{"formula": "Al1 N4 Sc3", "sg": "Cmmm", "case": "+2% uniaxial strain along [001]", "xc": "CHGNet 0.3.0 (machine-learned potential)", "energy relative to the unstrained cell [meV/atom]": 2.481, "uniaxial stress, positive in tension [GPa]": 3.562}
{"formula": "K1 La1 Nb1 O6 Sn1", "sg": "F-43m", "case": "at 2.5 GPa", "xc": "PET-OMat-S (machine-learned potential)", "volume [Å³/atom]": 13.6}
{"formula": "ZrMo2ReS8", "sg": "P3m1", "case": "+2.4% biaxial strain in the (0001) plane, other dimensions held", "xc": "optB88-vdW", "calculated band gap [eV]": 0.00}
{"formula": "K2 Nb1 O6 Ta1", "sg": "P4/mmm", "xc": "HSE06@PBE", "calculated band gap [eV]": 3.48, "expt.": "KTa0.5Nb0.5O3 (alloy): band gap = 3.6 eV"}
{"formula": "KLaNbRuO6", "sg": "F-43m", "case": "+3% uniaxial strain along [111], other dimensions held", "xc": "PBEsol", "mean distance to the nearest neighbour [Å]": 2.120, "shortest distance from Nb to its first shell of neighbours [Å]": 1.965, "longest distance from Nb to its first shell of neighbours [Å]": 2.001}
{"formula": "Pd1 Pt1 Si1 Sn1", "sg": "Pmc2_1", "xc": "RPBE", "volume [Å³/atom]": 18.5}
{"formula": "B2 Fe1 Ni3", "sg": "Fmm2", "case": "+2% uniaxial strain along [010]", "xc": "AM05", "remark": "not the ground state", "density of states within about 0.2 eV of the Fermi level [states/eV per atom]": 0.804, "spin polarisation near the Fermi level [%]": -28.66, "largest spin moment on one atom [μB]": 1.813}
{"formula": "S6 Ta1 Te2 W3", "sg": "P-6m2", "xc": "LDA", "density of states within about 0.4 eV of the Fermi level [states/eV per atom]": 0.213}
{"formula": "akimotoite (MgSiO3)", "xc": "PBE", "bulk modulus [GPa]": 188, "expt.": "bulk modulus = 210 GPa (ilmenite)"}
{"formula": "Bi1 Na1 S2", "sg": "R-3m", "case": "+0.8% biaxial strain in the (0001) plane", "xc": "PET-MAD-S 1.6 (machine-learned potential)", "volume [Å³/atom]": 24.2}
{"formula": "F4 Mg1 Sr1", "sg": "R-3m", "xc": "GLLB-SC", "hole mass (harmonic mean over directions) [m_e]": 2.066}
{"formula": "Au1 F1 In1 N1", "sg": "R3m", "xc": "PBE+D3(BJ)", "formation energy [eV/atom]": -0.10}
{"formula": "ZrO2", "sg": "P42/nmc", "case": "+3% biaxial strain in the (110) plane, other dimensions held", "xc": "GW (G₀W₀@PBE)", "calculated smallest direct gap [eV]": 5.440, "expt.": "ZrO2 (tetragonal, P42/nmc): smallest direct gap = 5.87 eV (film, nanostructure, 5 nm layers in Al2O3 nanolaminate, Al2O3 absorption subtracted, optical transmission and reflection)"}
{"formula": "Bi2 O1 Te2", "sg": "P4/nmm", "xc": "PBE+D3(BJ)", "density [g/cm³]": 8.238, "mean distance to the nearest neighbour [Å]": 2.725, "lattice constant a [Å]": 4.197, "lattice constant c [Å]": 15.77, "mean distance from the Te site to its first shell of neighbours [Å]": 3.031}
{"formula": "Co2 Ge6 Ni1", "sg": "P-3m1", "xc": "PET-OMat-S (machine-learned potential)", "volume [Å³/atom]": 15.2}
{"formula": "As1 In6 P5", "sg": "C222", "case": "-2.4% biaxial strain in the (001) plane", "xc": "LDA", "calculated smallest direct gap [eV]": 0.196}